Computed values

r²SCAN gives indium titanate (space group Cmcm) (remark: without LO-TO splitting) a highest zone-center phonon of 790 cm-1.
r²SCAN predicts that Cu₂ZnCl₄ (space group I4̄2m) (remark: without LO-TO splitting) has a highest zone-center phonon of 284 cm-1.